elementary step MoO2(C2H5)Cl* + H* → MoO2Cl* + C2H6* on Mo(110) | r2SCAN+rVV10//rev-vdW-DF2 (remark: the same calculation in rev-vdW-DF2 missed its lab check; further bonds break past the saddle) | activation energy Ea (reference: reactants adsorbed separately): 1.38 eV
the reaction Ru(Cp)* + O* → Ru(cyclo[CCHCHCHCH])* + OH* on Ru(10-11) | rev-vdW-DF2 (remark: this method missed its lab check) | activation energy Ea (reference: reactants adsorbed separately): 1.59 eV